Computed values

compound  space group  system  functional  remark  result
aluminum nitride  -  C_N-Mg_Al complex, in its lowest form at each charge  HSE06  the pair may not be bound; not checked against measurements  ε(-1/-2) − E_VBM at ΔV/V = -1.5% (hydrostatic) 3.074 eV; ε(-1/-2) − E_VBM at ΔV/V = +1.5% (hydrostatic) 3.039 eV; defect level E(-1/-2) − Ev, (001) biaxial strain of -2% 3.246 eV; defect level E(-1/-2) − Ev, (001) biaxial strain of +2% 2.804 eV; defect level E(-1/-2) − Ev in the most stable orientation, uniaxially stressed along [100] to -1% strain 3.099 eV; defect level E(-1/-2) − Ev in the most stable orientation, uniaxially stressed along [100] to +1% strain 3.013 eV
cubic diamond (carbon)  -  As_C-Be_C complex, in its lowest form at each charge  HSE06  -  ε(+1/0) − E_VBM at ΔV/V = -1.5% (hydrostatic) 1.741 eV; ε(+1/0) − E_VBM at ΔV/V = +1.5% (hydrostatic) 1.568 eV; ε(+1/0) − E_VBM at -2% (001) biaxial strain, lowest-energy orientation 1.726 eV; ε(+1/0) − E_VBM at +2% (001) biaxial strain, lowest-energy orientation 1.215 eV; defect level E(+1/0) − Ev in the most stable orientation, uniaxially stressed along [110] to -1% strain 1.711 eV; defect level E(+1/0) − Ev in the most stable orientation, uniaxially stressed along [110] to +1% strain 1.594 eV
zinc-blende silicon carbide  -  Ag_Si defect, in its lowest form at each charge  HSE06  the spin is unsure; not checked against measurements  ε(0/-1) − E_VBM at ΔV/V = -1.5% (hydrostatic) 1.627 eV; ε(0/-1) − E_VBM at ΔV/V = +1.5% (hydrostatic) 1.604 eV; ε(0/-1) − E_VBM at -2% (001) biaxial strain, lowest-energy orientation 1.429 eV; ε(0/-1) − E_VBM at +2% (001) biaxial strain, lowest-energy orientation 1.376 eV; defect level E(0/-1) − Ev in the most stable orientation, uniaxially stressed along [110] to -1% strain 1.524 eV; defect level E(0/-1) − Ev in the most stable orientation, uniaxially stressed along [110] to +1% strain 1.517 eV
zinc selenide  -  v_Se-H_i complex, in its lowest form at each charge  HSE06  not checked against measurements  ε(+1/-1) − E_VBM at ΔV/V = -1.5% (hydrostatic) 2.032 eV; ε(+1/-1) − E_VBM at ΔV/V = +1.5% (hydrostatic) 2.142 eV; ε(+1/-1) − E_VBM at -2% (001) biaxial strain, lowest-energy orientation 1.902 eV; ε(+1/-1) − E_VBM at +2% (001) biaxial strain, lowest-energy orientation 2.029 eV; defect level E(+1/-1) − Ev in the most stable orientation, uniaxially stressed along [110] to -1% strain 2.031 eV; defect level E(+1/-1) − Ev in the most stable orientation, uniaxially stressed along [110] to +1% strain 2.074 eV
gallium phosphide  -  Hf_Ga defect, in its lowest form at each charge  HSE06  not checked against measurements  ε(0/-1) − E_VBM at ΔV/V = -1.5% (hydrostatic) 2.105 eV; ε(0/-1) − E_VBM at ΔV/V = +1.5% (hydrostatic) 2.118 eV; defect level E(0/-1) − Ev in the most stable orientation, uniaxially stressed along [110] to -1% strain 2.066 eV; defect level E(0/-1) − Ev in the most stable orientation, uniaxially stressed along [110] to +1% strain 2.093 eV
hexagonal lanthanum oxide  P-3m1, no. 164  F_O-v_O complex, in its lowest form at each charge  HSE06  the spin is unsure; the supercell may bias an open shell's anisotropy; not checked against measurements  ε(-1/-2) − E_VBM at ΔV/V = -1.5% (hydrostatic) 4.948 eV; ε(-1/-2) − E_VBM at ΔV/V = +1.5% (hydrostatic) 4.881 eV; defect level E(-1/-2) − Ev, (001) biaxial strain of -2% 4.992 eV; defect level E(-1/-2) − Ev, (001) biaxial strain of +2% 4.733 eV; defect level E(-1/-2) − Ev in the most stable orientation, uniaxially stressed along [100] to -1% strain 4.903 eV; defect level E(-1/-2) − Ev in the most stable orientation, uniaxially stressed along [100] to +1% strain 4.897 eV
beta-Ga2O3  C2/m  Cl on O's site next to Zn on Ga's site, in its lowest form at each charge  HSE06  the supercell may bias an open shell's anisotropy; not checked against measurements  ε(+2/+1) − E_VBM at ΔV/V = -1.5% (hydrostatic) 0.329 eV; ε(+2/+1) − E_VBM at ΔV/V = +1.5% (hydrostatic) 0.311 eV; defect level E(+2/+1) − Ev, (001) biaxial strain of +2% 0.037 eV; defect level E(+2/+1) − Ev, uniaxially stressed along [100] to -1% strain 0.414 eV; defect level E(+2/+1) − Ev, uniaxially stressed along [100] to +1% strain 0.216 eV
monoclinic zirconia  -  Ge_Zr-Mg_Zr complex, in its lowest form at each charge  HSE06  the pair may not be bound; its two charges lie on unlike sites or axes; not checked against measurements  ε(-2/-4) − E_VBM at ΔV/V = -1.5% (hydrostatic) 4.256 eV; ε(-2/-4) − E_VBM at ΔV/V = +1.5% (hydrostatic) 4.002 eV; defect level E(-2/-4) − Ev, (001) biaxial strain of -2% 4.541 eV; defect level E(-2/-4) − Ev, (001) biaxial strain of +2% 3.789 eV; defect level E(-2/-4) − Ev, uniaxially stressed along [100] to -1% strain 4.196 eV; defect level E(-2/-4) − Ev, uniaxially stressed along [100] to +1% strain 4.037 eV